## t-zirconia, platinum substitutional on zirconium (Pt(Zr))
r2SCAN results
nearest-neighbour Pt–O distance, charge state +5: 1.89 Å
distance of the Pt atom from the lattice site, charge +5: 0.34 Å
nearest-neighbour Pt–O distance, charge state +4: 1.90 Å
distance of the Pt atom from the lattice site, charge +4: 0.30 Å
nearest-neighbour Pt–O distance, charge state +3: 1.90 Å
distance of the Pt atom from the lattice site, charge +3: 0.30 Å